Calculated properties

PBEsol run on WGeSi [#129] finished: electron-phonon resistivity at 300 K = 11.8 μΩ cm
PBEsol run on UZr2C3 [Immm] finished: electron-phonon resistivity at 300 K = 13.4 μΩ cm
PBEsol run on HfH [#131] finished: electron-phonon resistivity at 300 K = 23.7 μΩ cm
PBEsol run on NiCu2Zn [P4/mmm] finished: electron-phonon resistivity at 300 K = 3.9 μΩ cm